Computed values

crystal, symmetry, system, method, remark, result
rhombohedral magnesium hafnium nitride MgHfN2, "R-3m, #166", -, r²SCAN, -, formation enthalpy -1.67 eV per atom
orthorhombic In4AsP3, "Amm2, #38", "S-on-P substitution (S_{P}), 4d site at (0, 0.25, 0.62)", r2SCAN+rVV10 with HSE06 band edges, -, (+/0) CTL above the VBM 1.09 eV; (+/0) CTL below the CBM 0.01 eV
tetragonal Mg4TeSe2S (100) surface, "P-4m2, #115", "Mg2TeS termination above Mg2Se2, from the bulk band edges", r2SCAN+rVV10, -, E_vac − E_CBM 3.36 eV
orthorhombic silver zinc aluminum fluoride Ag2ZnAlF7, "Imma, #74", "F vacancy (V_{F}), atomic position 4e: 0, 0.25, 0.86", DD-RSH-CAM, -, (+/-) CTL above the VBM 5.61 eV; (+/-) CTL below the CBM 1.71 eV
rhombohedral YbNi3 intermetallic, "R-3m, #166", "(10-11) slab, Ni termination above Yb", r²SCAN, -, electron work function 3.32 eV
hexagonal Y3IrCu2Al3 intermetallic, "P-62m, #189", "(11-20) slab, Al termination above 2 Y", r²SCAN, -, electron work function 3.19 eV
orthorhombic La2Ta3O8S2, "Pnnm, #58", "Ta vacancy (V_{Ta}), atomic position 4e: 0, 0, 0.29", r2SCAN with HSE06 band edges, "Its formation energy is below zero at every Fermi level, so either the crystal takes up this defect in bulk, or a competing phase that would limit it isn't listed", (+/0) CTL above the VBM 0.65 eV; (+/0) CTL below the CBM 1.15 eV; (2-/3-) CTL above the VBM 1.19 eV; (2-/3-) CTL below the CBM 0.61 eV
SbAs3Se6, P21/m, "interstitial Se, in the growth that favours it most", r2SCAN+rVV10 with HSE06 band edges, -, defect formation energy at mid-gap 1.46 eV